Calculated properties

compound, symmetry, case, theory, isotropic surface stress f (tensile positive) [N/m]
NiTiO3, R3c, "(11-20) surface, ending in O over O and O", r²SCAN+U, 4.1
magnesium telluride MgTe, "P4_2/mnm, No. 136", "(001) surface plane, MgTe termination above MgTe", r²SCAN+rVV10, 0.1
L12 Pd3Sn(110) surface, "Pm-3m, No. 221", half a layer of PdSn termination above 2 Pd, DFT (r2SCAN), 1.5
Ag2S2SnTe(010) surface, "Imm2, No. 44", Ag termination above S, r²SCAN+rVV10, -0.4
nickel uranium selenide NiUSe3, "Pnma, No. 62", "(010) surface plane, half a layer of Ni termination above Se", DFT (r2SCAN), 1.5
copper vanadium oxide CuV3O8, "P-1, No. 2", "(010) surface plane, VO termination above O", DFT (r2SCAN), 1.7
lanthanum vanadium nitride La3V2N6, "I4/mmm, No. 139", "(001) surface plane, N termination above La", DFT (r2SCAN), 1.3
Fe-Co-Al compound Fe5CoAl6, "P2/m, No. 10", "(011) surface plane, half a layer of Co termination above Al", DFT (r2SCAN), 0.9
scandium telluride Sc2Te3, "Immm, No. 71", "(011) surface plane, Te termination above Sc, Te and Sc", r²SCAN+rVV10, 0.3
silver palladium fluoride Ag2PdF6, "P4_2/mnm, No. 136", "(001) surface plane, Ag termination above 2 F", DFT (r2SCAN), 0.1
α-Bi2Mg3(01-11) surface, "P-3m1, No. 164", Bi termination above Mg, r²SCAN+rVV10, -0.1
Ca-Ni compound Ca2Ni3, "Cmce, No. 64", "(001) surface plane, half a layer of Ni termination above Ca", DFT (r2SCAN), 1.8
half-Heusler NiSbZn(110) surface, -, half a layer of NiSbZn termination above NiSbZn, DFT (r2SCAN), 0.2
AlC3Ta4 MAX phase(10-10) surface, -, Al (out of Ta4Al) termination above 4 Ta (out of Ta4Al) and 6 C, DFT (r2SCAN), 2.1
ThCr2Si2-type SrPd2Sb2, I4/mmm, "(001) surface, ending in half a plane of Sr over Sb", DFT (r2SCAN), 0.8
Tb-Pd-Ga compound TbPdGa2, "Cmcm, No. 63", "(001) surface plane, Ga termination above TbPd", DFT (r2SCAN), 1.1
barium osmium phosphide BaOs2P2, "I4/mmm, No. 139", "(103) surface plane, Os termination above P", DFT (r2SCAN), 1.1
florenskyite (FePTi), -, "(001) surface plane, Ti termination above P", DFT (r2SCAN), 1.6
K2NiF4-type Ba2O4Ru(101) surface, "I4/mmm, No. 139", half a layer of O termination above Ba, DFT (r2SCAN), 1.0
InWO4, P21/c, "(001) surface, ending in O over O and InW", r²SCAN+U, 1.5
lanthanum palladium germanide LaPd2Ge, "Pnma, No. 62", "(100) surface plane, La termination above Ge", DFT (r2SCAN), 1.6
C15 CaPd2(111) surface, "Fd-3m, No. 227", half a layer of Pd termination above Ca, DFT (r2SCAN), 2.0
β-brass (CuZn), -, "(111) surface plane, half a layer of Cu termination above Zn", DFT (r2SCAN), 1.9
hafnium niobium oxide HfNb3O6, "R-3, No. 148", "(10-11) surface plane, O termination above O and HfNb", DFT (r2SCAN), -0.4
calcium arsenide Ca3As2, "P-3m1, No. 164", "(10-11) surface plane, Ca termination above As", r²SCAN+rVV10, 1.1
In2PSb(110) surface, "I-42d, No. 122", In termination above SbP, r²SCAN+rVV10, 0.5
Sr2PdSb2, C2/m, "(001) surface, ending in Sr over Sb", r²SCAN+rVV10, 1.3
AgSb2F12, P-1, "(101) surface, ending in 2 F over F", r²SCAN+rVV10, 0.2
Mg-Rh-Al compound MgRh3Al2, "P4/mmm, No. 123", "(100) surface plane, half a layer of Rh termination above MgAl2", DFT (r2SCAN), 1.2
BaCoS2, P-1, "(001) surface, ending in BaCoS2 over BaCoS2, pattern: 1 of 2 that end so", DFT (r2SCAN), 0.4
BaZnGeSe4, Ama2, "(010) surface, ending in half a plane of Ba over Se", r²SCAN+rVV10, 0.0
Ba-Ag-Al-Sn compound Ba2Ag3AlSn4, "P-4m2, No. 115", "(112) surface plane, AgSn termination above Ba2AgAlSn2", DFT (r2SCAN), 0.5